Calculated properties

- Pd$_4$Se (space group P$\bar{4}$2$_1$c, No. 114): DFT-PBE near-Fermi-level density of states (DOS, window half-width ≈ 0.2 eV) 0.458 states/eV per atom
- Al$_2$InP$_3$, slab model of the (010) surface, approx. thickness: 12 Å, orientation: {110} (parent cubic basis), substitution: As for outermost P: HSE06@PBE calculated bandgap 1.67 eV